Simulation summary

orthorhombic TaW5 in #65, -3.6% uniaxial strain along [001], other dimensions held; PBEsol; lowest optical phonon at the zone centre (negative if imaginary): 155.7 cm⁻¹